According to r2SCAN+SOC, SnSiGe2 (Fmm2) (biaxially strained by +4.5% in the (010) plane) has a computed VBM–CBM gap of 0.00 eV.
According to HISS+SOC, Au5AgGa (P4/mmm) has a computed VBM–CBM gap of 0.00 eV.
At the HSE06 hybrid DFT level, Al4GaNPAs3 (Cm) shows a computed VBM–CBM gap of 1.18 eV.
According to HSE06 hybrid DFT, YCuGe (P63mc) has a computed VBM–CBM gap of 0.00 eV.
According to DFT (PBEsol), L21 MnCo2Sn has a computed VBM–CBM gap of 0.00 eV.
According to HSE06 hybrid DFT, Ba2ReH7 (Cm) (-1.6% biaxial strain in the (001) plane) has a computed VBM–CBM gap of 2.41 eV.
At the HSE06 hybrid DFT level, Mg2Zn3S2Se3 (R3m) shows a computed VBM–CBM gap of 2.74 eV.
According to HSE06 hybrid DFT, SnGeS4 (I-4) (biaxially strained by +4.5% in the (100) plane) has a computed VBM–CBM gap of 3.20 eV.